Computed values

- MgPb$_{2}$S$_{2}$Se [No. 164], neutral Pb antisite on the S site, 24-site supercell, all Δμ = 0 relative to the elemental phases: r²SCAN energy of formation 4.0 eV
- Ti$_{3}$GaC [No. 221], neutral vacant C site, 40-site supercell, all Δμ = 0 relative to the elemental phases: r²SCAN energy of formation 2.5 eV
- LaRhPdGa$_{2}$ [No. 129], neutral vacant Rh site, 30-site supercell, all Δμ = 0 relative to the elemental phases: mBEEF (remark: doubtful: it includes the strain energy of another functional's geometry) energy of formation 2.0 eV
- Li$_{2}$TlAlSe$_{4}$ [No. 82], neutral vacant Se site, 32-site supercell, all Δμ = 0 relative to the elemental phases: r²SCAN energy of formation 2.0 eV
- Ru4Ge3Si3 [C2], neutral Si-on-Ru antisite (site 3 of 5), 40-atom cell, from the pure elements: SevenNet-0+D3(BJ) (machine-learned potential) energy of formation 1.4 eV
- Ga$_{3}$NAs$_{2}$ [No. 25], neutral As antisite on the Ga site (site 1 of 4), 24-site supercell, all Δμ = 0 relative to the elemental phases: PET-OMat-S (machine-learned potential) energy of formation 1.3 eV
- Fe$_{4}$AlSi$_{3}$ [No. 123], neutral vacant Al site, 32-site supercell, all Δμ = 0 relative to the elemental phases: MACE-MPA-0 (machine-learned potential) energy of formation 2.5 eV
- Rb$_{2}$KTlI$_{4}$ [No. 10], neutral K antisite on the Rb site (site 1 of 2), 32-site supercell, all Δμ = 0 relative to the elemental phases: PBEsol energy of formation 0.1 eV
- AgCu2 [Fd-3m], neutral Cu-on-Ag antisite, 48-atom cell, Cu-rich: r2SCAN+SOC energy of formation 0.6 eV
- MgV$_{4}$O$_{8}$ [No. 6], neutral Mg antisite on the vanadium site (site 4 of 4), 26-site supercell, all Δμ = 0 relative to the elemental phases: r2SCAN+D3(BJ)-ATM (remark: doubtful: it includes the strain energy of another functional's geometry) energy of formation -0.6 eV
- FePtCu [No. 44], neutral vacant Pt site, 27-site supercell, all Δμ = 0 relative to the elemental phases: r²SCAN energy of formation 2.3 eV
- K7TaAs4 [Pmn21], neutral As vacancy (6-fold site), 24-atom cell, from the pure elements: r²SCAN energy of formation 3.7 eV